* perovskite modification of KTaO3, -3% biaxially strained (001) film, P4mm structure, pseudo-cubic axes a ≤ b, single-domain fixed-strain response at 0 K: DFT-PBEsol (remark: the same calculation in r2SCAN+rVV10 missed its lab check; functionals give different space groups; the soft mode is very sensitive to the pseudopotentials) average total (electronic + ionic) dielectric constant 29.7, out-of-plane static dielectric constant 15.9, static dielectric constant ε0 in the a direction 36.6, static dielectric tensor component εbb 36.6, static permittivity εc 15.9
* amorphous Al2O3 with 7.2 OH per nm², reaction PCl3 → PCl2* + Cl*, 1.11 nm² cell: r2SCAN+rVV10 (remark: one patch of a glass that a learned potential made; the slab has a lower form) qB(reacting O, TS) from Bader charge analysis -1.41 e, qB(reacting Al, TS) from Bader charge analysis 2.59 e, qB(reacting P, TS) from Bader charge analysis 1.46 e, qB(reacting Cl, TS) from Bader charge analysis -0.61 e
* isolated neutral Cd–Hf atom pair, lowest electronic state found, relative to the separated-atom limit: scalar-relativistic r2SCAN (remark: not checked against measurements; lacks spin-orbit coupling, which matters here) E_int at R = 1.1 Å 160.2 eV, E_int at R = 1.2 Å 104.5 eV, E_int at R = 1.3 Å 68.93 eV, E_int at R = 1.4 Å 45.92 eV, E_int at R = 1.5 Å 30.87 eV, E_int at R = 1.6 Å 20.92 eV
* porous OSG low-k dielectric (SiCOH) with Si:CH3 = 3:2 (represented by Si27C18O45H54), reaction Si-CH3 + H2O → Si-OH + CH4 of one molecule with one Si-CH3 bond, in the reacted structure, from one site chosen for its low-lying saddle point, scissile bond 1.83 Å, target Si with a first shell of 3 O and 1 C, leaving C with 3 H and 1 Si at 110°, 110° and 112° to the scissile bond: r2SCAN+rVV10 (remark: the glass is a bond-switching model) separation between the Si under attack and the incoming molecule's O 1.62 angstrom
* gas-phase DEA reaction POBr + e⁻ → PO⁻ + Br: B2GP-PLYP-D3(BJ)//ωB97X-D3(BJ) (remark: not checked against measurements) thermodynamic threshold energy at 0 K 1.95 eV
* wurtzite CdSe (No. 186), Br_{Se}: HSE06 + a hydrogenic model with r2SCAN's band mass (remark: spin-orbit coupling matters here, and is left out; this method missed its lab check) (0/1+) donor level above the valence band 1.57 eV, (0/1+) donor level below the conduction band 0.02 eV
* Si-doped o-HfO2 (Pca2₁) at 12.5% of the cation sites, with the dopants layered in successive adjacent cation planes perpendicular to a, no external stress, supercell composition Hf28Si4O64: r2SCAN+rVV10 ρ 9.853 g/cm3, effective phonon frequency of the polar modes 308 cm^-1
* gas-phase ion-pair formation e⁻ + GaMe(NMe3) → Ga(NMe3)⁺ + CH3⁻ + e⁻: CCSD(T)//ωB97X-D3(BJ) (remark: not checked against measurements) thermodynamic threshold energy at 0 K 7.30 eV
* Cu2O(100) with a bridging OH density of 5.6 nm⁻², as a model of the native oxide on Cu, reaction [C6H6N]* + HfCl4 → Cl* + [C6H6N]HfCl3 at a full inhibitor layer of aniline (bound by aniline + OH* → C6H6N* + H2O; 4.2 per nm²), surface cell area 1.43 nm², p = 10 Pa: transition-state theory on optB88-vdW//r2SCAN+rVV10 (remark: not checked against measurements; from a constrained structure, not a true saddle; in the adsorbed product the ligand only bridges to the surface; with estimated vibrations) log10 of net reaction events per site per second at 150 °C, disregarding competing reactions -13.7, log10 of net reaction events per site per second at 250 °C, disregarding competing reactions -11.1, log10 of net reaction events per site per second at 350 °C, disregarding competing reactions -9.3
* AlH(CH3)2Br* decomposition to AlH(CH3)Br* + CH3* on an Al-terminated γ-TiAl(110) slab: r2SCAN+rVV10//rev-vdW-DF2 (remark: this method puts whole depositions too far uphill; a bond is so stretched that an adsorbate may be little more than its pieces; the slab's lower magnetic state isn't used) reaction energy at infinite separation of the adsorbed species 0.15 eV
* Co solute at the Cu(111)∥BLG coincidence-lattice interface, 1 solute per 0.66 nm², 12:13 surface-cell coincidence, twist 16.1°, graphene strain -1.5% and -1.5%: r2SCAN+rVV10 (remark: not checked against measurements; an idealized interface, with no sites tried inside the graphene) E_seg,min (from a bulk Cu substitutional site, negative if bound) 0.01 eV
* clean Ru(0001) surface, inhibitor layer of butyltrihydroxysilane (bound by Si(nBu)(OH)3 → SiC4H11O3* + ½ H2), lateral cell area: 1.57 nm²: optB88-vdW//r2SCAN+rVV10 (remark: r2SCAN+rVV10 missed its lab check on layers' densities and losses) mean reaction energy of the molecules added between 3.8 and 4.4 per nm² -2.52 eV, mean reaction energy of the molecules added between 4.4 and 5.1 per nm² -1.14 eV, mean reaction energy of the molecules added between 5.1 and 5.7 per nm² -0.39 eV
* Ta2C (No. 164), Si_{Ta}, rich limits from the elemental reference phases or the onset of spontaneous vacancy formation, neglecting secondary compound phases: optB86b-vdW on r2SCAN geometries (remark: not checked against measurements) dissolution energy of Si from bulk Si (Ta-rich) 2.90 eV, dissolution energy of Si from bulk Si (C-rich) 1.90 eV
* orthorhombic (Pca2_1) Hf0.5Zr0.5O2(111) ferroelectric capacitor with Ru(0001) electrodes at zero bias, 6 cation planes thick, ordered alloy, hcp Ru strained to fit the film, abrupt single-domain model, polarization counted from cubic fluorite, with 1/2 O added and 1/2 H added for each outermost cation at its top interface, polarized away from the top interface: r2SCAN+rVV10 (remark: not checked against measurements) Δ(E_CBM − EF) at the top interface relative to the stoichiometric termination 0.52 eV
* electron-impact fragmentation of Ru(CO)4(OH2) gas into the anion Ru(CO)4⁻ and the cation H2O⁺: r2SCAN-D4//ωB97X-D3(BJ) (remark: not checked against measurements) thermodynamic threshold energy at 0 K 10.61 eV
* the gas-phase ligand exchange TiF4 + AlCl3 → TiClF3 + AlCl2F: collision-limit rate theory on PW6B95-D3(BJ)//ωB97X-D3(BJ) (remark: not checked against measurements; no saddle was found, and the real rate may be far lower) log10 k∞ at 100 °C (upper limit, k∞ in cm³ molecule⁻¹ s⁻¹) -9.6, log10 k∞ at 200 °C (upper limit, k∞ in cm³ molecule⁻¹ s⁻¹) -9.6, log10 k∞ at 300 °C (upper limit, k∞ in cm³ molecule⁻¹ s⁻¹) -9.5, log10 k∞ at 400 °C (upper limit, k∞ in cm³ molecule⁻¹ s⁻¹) -9.5
* one oxygen atom introduced into the amorphous Mo2C structure, in one cell, at the highest saddle of the easiest endless path, with nearby atoms Mo 2.01, Mo 2.09, Mo 2.11, Mo 2.25, C 2.29, Mo 2.48 Å away, without zero-point energy: PBEsol on rescaled r2SCAN geometries (remark: not checked against measurements; for H in metallic glasses such barriers are mostly above the measured ones; a learned potential made the glass) activation energy of permeability (per atom, from triplet-state O2 gas) -0.44 eV, Ea,diff 2.19 eV
* amorphous Ga2O3 (a-Ga2O3), O atom (bonded to 3 Ga; 3.51 Å from the defect) at an O vacancy holding one H (charge +1; as H on metal; the missing O was bonded to 3 Ga; nearest metals Ga at 1.9 Å, Ga at 2.2 Å, Ga at 2.3 Å, Ga at 3.3 Å and Ga at 3.7 Å): DFT-r2SCAN (remark: not checked against measurements; a learned potential made the glass; without the cell's charged background, about 0.2 eV higher per unit of positive charge; with the core hole its sign may differ) initial-state O 1s core-level binding energy shift relative to the O average in the defect-free film 0.69 eV, ΔEB(O 1s, initial state) with respect to the same site in the defect-free cell 0.13 eV
* clean Mo(110) surface, C atom (bonded to H, O and 2 C) of intact adsorbed AlMe2(OiPr), coverage = 0.89/nm2: PBEsol ΔSCF on r2SCAN+rVV10 geometries (remark: not checked against measurements; at best metastable, as a reacted form is lower) core-level C 1s binding-energy shift (relative to C bonded to H, O and 2 C in gaseous AlMe2(OiPr), after adding the adsorbate-free surface's work function) -0.91 eV
* outdiffusion of oxygen at the Mo3Si(110) surface with Si termination, 3 O adatoms per cell (4.4 nm⁻²), the most weakly bound one resurfacing from its preferred site at most 2.15 Å deep to its preferred surface site while the rest remain adsorbed: BEEF-vdW on rescaled rev-vdW-DF2 geometries (remark: not checked against measurements; a host atom moved far off its site; the saddle leads to a state with a displaced host atom) overall classical barrier height (ZPE excluded) 0.04 eV
* Br atom loss from gaseous GeH2Br2 to form GeH2Br: ωB97M-V//ωB97X-D3(BJ) (remark: not checked against measurements) bond strength (BDE, 0 K) 3.34 eV
* unpassivated, adsorbate-free Ge(001) surface, 2×1, reaction SnH4(g) → SnH3* + H* (dissociative adsorption) at neighbouring atoms of two dimers in one row (bare Ge and bare Ge), 2.56 nm² slab cell: r2SCAN+rVV10 zero-point vibrational energy (ZPVE) correction to the adsorption energy of the reactant before it reacts 0.03 eV, ZPE contribution to the overall reaction energy, from the separated reactants to the product 0.05 eV
* electron-impact cracking of WO2H gas to W(O)H⁺ + O + 2e⁻: r2SCAN-D4//ωB97X-D3(BJ) (remark: not checked against measurements) thermodynamic threshold energy at 0 K 15.50 eV
* gaseous GaH(NH2)2, name: diamidohydridogallium: ωB97M-V without VV10//ωB97X-D3(BJ) (remark: not checked against measurements) mean static electronic polarizability ⟨α⟩ 7.20 Å^3
* gas-phase reaction BMe2(tBu) → BMe2 + tBu: ωB97M-V//PBE0-D3(BJ) (remark: not checked against measurements) bond dissociation enthalpy, ΔH_298 394.8 kJ/mol, Gibbs free energy of reaction at 298 K and 1 bar 336 kJ/mol, Gibbs free energy of reaction at 500 K and 1 bar 295 kJ/mol, Gibbs free energy of reaction at 700 K and 1 bar 255 kJ/mol
* the gas-phase dissociative electron attachment e⁻ + N(OH) → N + OH⁻: PBE0-D3(BJ)//ωB97X-D3(BJ) (remark: not checked against measurements) thermodynamic threshold energy at 0 K 1.69 eV
* TiN(001)/a-Al2O3/TiN(001) stack with 5.2 extra O atoms per nm², O atom (bonded to 3 Al at 1.77 to 1.92 Å; 2.7 Å from the defect's centre; 3.8 Å into the amorphous Al2O3 from the electrode's outer plane) at H on O's site (1.8 Å into the amorphous Al2O3 from the electrode's outer plane) in a stack: LAK ΔSCF on r2SCAN geometries (remark: atoms' shifts narrowly missed their lab check; one small model of the interface; the stack has a lower, rebuilt form; the oxide's binding energies are probably too high) O 1s BE (vs. EF, calibrated to one measured line) 531.17 eV
* polar orthorhombic (Pca21) ZrO2 with Mg on 3.12% of the cation sites and compensating vacancies on 1.56% of the O sites, clamped to the polar phase's (001) plane at +2% biaxial strain, in its own lowest orientation, one quasi-random Zr31MgO63 cell: r2SCAN+rVV10 (remark: not checked against measurements) calculated bandgap energy (counting any defect levels) 4.03 eV
* diamond cubic Si (Fd-3m), Pd on Si's site, net spin 0 μB at charge +2 and 1 μB at charge +1: HISS total mass-weighted distortion ΔQ (+2/+1) 2.29 amu^½ Å, max. atomic displacement, +2/+1 0.14 angstrom
* GaP, Ta_{Ga}, charge-neutral, N↑ − N↓ = 2: DFT-r2SCAN Ta–P distance to the 4 nearest P neighbors 2.42 angstrom, Ta–P stretching force constant for the 4 nearest P neighbors 10.1 eV/Å²
* decomposition of surface-bound WOCl to surface-bound WO and chlorine adatom on W(110): r2SCAN+rVV10//rev-vdW-DF2 (remark: this method puts whole depositions too far uphill) reaction energy at infinite separation of the adsorbed species 0.57 eV
* a-HfO2 (6.7 OH/nm²), reaction O-[C3H9Si]* + Hf(MeCp)2Me2 → O-Hf(MeCp)2Me* + [C3H9Si]Me (Hf(MeCp)2Me2 = dimethylbis(methylcyclopentadienyl)hafnium) at a full inhibitor layer of (dimethylamino)trimethylsilane (bound by SiMe3(NMe2) + H* → SiC3H9* + C2H7N; 2.5 per nm²), less one molecule per cell,, surface cell area 1.19 nm², p = 10 Pa: transition-state theory on ωB97M-V//r2SCAN+rVV10 (remark: not checked against measurements; a higher saddle may lie on the way; an unconfirmed saddle; one patch of a glass that a learned potential made; with estimated vibrations) common logarithm of the forward reaction rate coefficient (per second, from the adsorbed state) at 250 °C -20.8